Simulation summary

Compound	Case	Method	d(O_ads–Ti_surf), shortest [Å]	net QTAIM (Bader) charge of the adsorbed species [e]
bare TiN(100) slab	methoxytrimethylsilane adsorbed, supercell area of 1.16 nm²	r2SCAN+rVV10	2.37	-0.07